Calculated properties

compound	symmetry	case	functional	remark	result
Sc$_2$ZrPd	P4/mmm, no. 123	neutral V$_\text{Sc}$ defect, periodic cell with 32 atoms	DFT (r2SCAN)	-	density of electronic states g(E) within roughly 0.4 eV on either side of the Fermi level 0.962 states/eV per atom
Lu$_2$Sc$_2$In$_2$O	Fmmm, no. 69	-	DFT (r2SCAN)	-	density of electronic states g(E) within roughly 0.4 eV on either side of the Fermi level 0.401 states/eV per atom
Mg$_8$LaAg$_4$	I4/mmm, no. 139	-	DFT-PBEsol	-	density of electronic states g(E) within roughly 0.4 eV on either side of the Fermi level 0.522 states/eV per atom
TiSnS$_2$Se$_2$	Imm2, no. 44	Sb$_\text{Ti}$ defect, 1 out of 6	TM	-	density of electronic states g(E) within roughly 0.4 eV on either side of the Fermi level 0.274 states/eV per atom
Sc$_2$TeS	P6$_3$/mmc, no. 194	(11$\bar{2}$0) facet, 3.8 Å thin film	hybrid DFT (HSE06)	-	density of electronic states g(E) within roughly 0.4 eV on either side of the Fermi level 0.546 states/eV per atom
Pt$_7$Ni$_2$	P$\bar{3}$1m, no. 162	-	DFT (r2SCAN)	-	density of electronic states g(E) within roughly 0.4 eV on either side of the Fermi level 0.904 states/eV per atom; spin polarization near the Fermi level -28.24 %; largest on-site spin moment 1.236 μ_B
Nb$_{12}$CS$_{15}$	Pm, no. 6	-	DFT-PBEsol	-	density of electronic states g(E) within roughly 0.4 eV on either side of the Fermi level 0.403 states/eV per atom
Y$_6$AuSe$_5$	C2/m, no. 12	P$_\text{Se}$ defect (site 3 of 3), 20% P doping	hybrid DFT (HSE06)	-	density of electronic states g(E) within roughly 0.4 eV on either side of the Fermi level 0.337 states/eV per atom
SrIrGe3	Fmm2	-	rMS-RPBEl	-	density of electronic states g(E) within roughly 0.4 eV on either side of the Fermi level 0.367 states/eV per atom
WCr$_2$PtN	P4/mmm, no. 123	neutral V$_\text{Cr}$ defect, periodic cell with 40 atoms	DFT (r2SCAN)	-	density of electronic states g(E) within roughly 0.4 eV on either side of the Fermi level 0.624 states/eV per atom; spin polarization near the Fermi level -4.15 %; largest on-site spin moment 2.441 μ_B
Sr$_2$CoCuP$_2$	P$\bar{6}$m2, no. 187	neutral P$_\text{Cu}$ defect, periodic cell with 24 atoms	hybrid DFT (HSE06)	doubtful: the run may have ended in a false, metastable or unconverged electronic or spin state	density of electronic states g(E) within roughly 0.4 eV on either side of the Fermi level 0.187 states/eV per atom; spin polarization near the Fermi level -1.02 %; total spin moment per cell 7.639 μ_B; largest on-site spin moment 2.001 μ_B
Fe$_3$Co$_3$PdNi$_9$	Pm, no. 6	Au$_\text{Co}$ defect (next to 1 Co, 2 Fe, 7 Ni and 2 Pd), 1 out of 6	DFT-PBEsol	-	density of electronic states g(E) within roughly 0.4 eV on either side of the Fermi level 1.031 states/eV per atom; spin polarization near the Fermi level -54.82 %; total spin moment per cell 36.33 μ_B; largest on-site spin moment 2.790 μ_B
FeCoNi$_4$S$_8$	I$\bar{4}$m2, no. 119	neutral Co$_\text{Ni}$ defect, periodic cell with 28 atoms	hybrid DFT (HSE06)	-	density of electronic states g(E) within roughly 0.4 eV on either side of the Fermi level 0.336 states/eV per atom
CoPt$_7$Ni$_6$	C2/m, no. 12	Pd$_\text{Pt}$ defect (site 1 of 4), 1 out of 21	DFT-PBEsol	-	density of electronic states g(E) within roughly 0.4 eV on either side of the Fermi level 1.421 states/eV per atom; spin polarization near the Fermi level -37.77 %; total spin moment per cell 25.32 μ_B; largest on-site spin moment 1.978 μ_B
MgNiSi	P4/nmm, no. 129	Au$_\text{Ni}$ defect, 1 out of 8	hybrid DFT (HSE06)	-	density of electronic states g(E) within roughly 0.4 eV on either side of the Fermi level 0.357 states/eV per atom
BaSr$_3$Cu$_2$	C2/m, no. 12	-	hybrid DFT (HSE06)	-	density of electronic states g(E) within roughly 0.4 eV on either side of the Fermi level 0.737 states/eV per atom
Pd$_3$Ni$_7$	P$\bar{6}$m2, no. 187	Zn$_\text{Ni}$ defect (site 4 of 4), 3.57% Zn doping	DFT-PBEsol	-	density of electronic states g(E) within roughly 0.4 eV on either side of the Fermi level 1.554 states/eV per atom; spin polarization near the Fermi level -57.54 %; total spin moment per cell 20.08 μ_B; largest on-site spin moment 0.776 μ_B
CaLaFe$_2$O$_6$	R32, no. 155	neutral La$_\text{Ca}$ defect, periodic cell with 40 atoms	BEEF-vdW	-	density of electronic states g(E) within roughly 0.4 eV on either side of the Fermi level 0.506 states/eV per atom; spin polarization near the Fermi level -59.89 %; total spin moment per cell 25.76 μ_B; largest on-site spin moment 2.812 μ_B
TiV$_5$	C2/m, no. 12	Hf$_\text{Ti}$ defect, 1 out of 4	hybrid DFT (HSE06)	-	density of electronic states g(E) within roughly 0.4 eV on either side of the Fermi level 0.907 states/eV per atom
inverse Heusler Fe$_2$CoSi	F$\bar{4}$3m, no. 216	-	mBEEF	-	density of electronic states g(E) within roughly 0.4 eV on either side of the Fermi level 0.417 states/eV per atom; spin polarization near the Fermi level 32.93 %; largest on-site spin moment 2.768 μ_B
Ag3Zn2Al6	R-3m	Sn substituting for Al (next to 9 Al and 3 Zn), 1 in 24	DFT-PBEsol	-	density of electronic states g(E) within roughly 0.4 eV on either side of the Fermi level 0.336 states/eV per atom
CaAu$_6$Si$_2$	P4/mmm, no. 123	neutral Si$_\text{Au}$ defect (8-fold site), periodic cell with 36 atoms	DFT (r2SCAN)	-	density of electronic states g(E) within roughly 0.4 eV on either side of the Fermi level 0.292 states/eV per atom
YNiGe	Pnma, no. 62	neutral B$_\text{i}$ defect, periodic cell with 24 atoms	r²SCAN+rVV10	-	density of electronic states g(E) within roughly 0.4 eV on either side of the Fermi level 0.460 states/eV per atom
NbVW$_2$	F$\bar{4}$3m, no. 216	-	r²SCAN-L	-	density of electronic states g(E) within roughly 0.4 eV on either side of the Fermi level 0.901 states/eV per atom